Simulation summary

MgCdTe2 (I-42d) was studied in GGA-PBEsol, where its ΔH_f equals -0.60 eV atom⁻¹. Hf4Sn2Bi5Sb (#42) was studied in BEEF-vdW, where its ΔH_f equals -0.06 eV atom⁻¹. Cu3Ge (Pm-3m) was studied in rSCAN (remark: doubtful: it includes the strain energy of another functional's geometry), where its ΔH_f equals 0.04 eV atom⁻¹. Ta2Au (P4/nmm) was studied in MACE-MPA-0 (machine-learned potential), where its ΔH_f equals -0.11 eV atom⁻¹. Within PET-MAD-S 1.6 (machine-learned potential), Ba2CN2F2 (P-3m1) is found to have a ΔH_f of -2.39 eV atom⁻¹. In4S5Te (#12) was studied in rev-vdW-DF2, where its ΔH_f equals -0.48 eV atom⁻¹. Na2RbPS4 (#121) was studied in r2SCAN+SOC, where its ΔH_f equals -1.12 eV atom⁻¹. Hf3Mn2Pd (#123) was studied in HSE06, where its ΔH_f equals 0.03 eV atom⁻¹.